Simulation summary

Al4 Ge2 Mg2 Rh1 [C2/m] | SCAN | density of states within about 0.4 eV of the Fermi level: 0.222 states/eV per atom
Mo1 S3 Se5 W2 Zr1 [Pm] | HSE06+D3(BJ) | density of states within about 0.4 eV of the Fermi level: 0.163 states/eV per atom
Ag1 Ga1 Sc1 [P31m], neutral H interstitial, 27-atom simulation cell | r²SCAN | density of states within about 0.4 eV of the Fermi level: 0.432 states/eV per atom
CuAl2-type AgIn₂ | LDA | density of states within about 0.4 eV of the Fermi level: 0.406 states/eV per atom
Al3 Ba1 Zn1 [I4mm] | r²SCAN+SOC | density of states within about 0.4 eV of the Fermi level: 0.316 states/eV per atom
Cu2 Ge1 S3 [Imm2], Cd on the Cu site, site fraction 1/10 | SCAN+rVV10 | density of states within about 0.4 eV of the Fermi level: 0.135 states/eV per atom
La4 S1 Se1 Te2 [P2/m], neutral La vacancy (next to 1 S, 2 Se and 3 Te), 32-atom simulation cell | BLYP | density of states within about 0.4 eV of the Fermi level: 0.538 states/eV per atom
Ca11 Sr1 [P4/mmm], neutral Ca vacancy (site 3 of 5), 24-atom simulation cell | r²SCAN-L | density of states within about 0.4 eV of the Fermi level: 1.214 states/eV per atom
Co1 Hf4 Zr1 [P4/mmm] | GAM | density of states within about 0.4 eV of the Fermi level: 1.170 states/eV per atom
Mo1 Nb1 Se4, neutral Nb vacancy in a sheet, 36-atom simulation cell | PBEsol | density of states within about 0.4 eV of the Fermi level: 0.522 states/eV per atom
Hf5 N8 V2 Zr1 [P4mm] | r²SCAN | density of states within about 0.4 eV of the Fermi level: 0.477 states/eV per atom
Ni2 Pt1 [C2/m], Pd on the Ni site (next to 8 Ni and 4 Pt), site fraction 1/24 | PBEsol | density of states within about 0.4 eV of the Fermi level: 1.496 states/eV per atom | spin polarisation near the Fermi level: -45.19 % | net spin moment of the cell: 19.9 μB | largest spin moment on one atom: 0.729 μB